Simulation summary

According to r²SCAN+rVV10, Reuss's bound at 300 K, InAl2As3 (Cc) has a Reuss bulk modulus at 300 K by r2SCAN with dispersion forces of 70.0 GPa.
According to r²SCAN+rVV10, Reuss's bound at 300 K, rhombohedral ZnAlPS (R3m) has a Reuss bulk modulus at 300 K by r2SCAN with dispersion forces of 83.0 GPa.